| Crystal | Space group | Method | Largest atomic moment [μB] | Magnetisation [T] | Size of the spin polarisation at Fermi level [%] | Lead of parallel spins over the best other order [meV per magnetic atom] |
|---|---|---|---|---|---|---|
| Zn8Ga3CrO8N4 | P1 | DFT-r2SCAN | 2.27 | 0.00 | 0.00 | -5 |